Simulation summary

G0W0 with spin-orbit coupling gives As7Cl3 (P-3, no. 147) a computed bandgap energy of 1.5 eV.